InGaZnO4 in the amorphous state, Ga atom (bonded to 4 O; 3.98 Å from the defect) at an O vacancy (charge 0; the missing O was bonded to 3 In and 1 Ga; nearest metals Ga at 1.8 Å, In at 2.0 Å, In at 2.3 Å, In at 2.6 Å and Ga at 3.6 Å); r2SCAN (remark: such values missed their lab check; a learned potential made the glass; it may ionize in a larger cell); ⁷¹Ga QCC (C_Q) 15.1 MHz; asymmetry η_Q of the quadrupole coupling tensor 0.89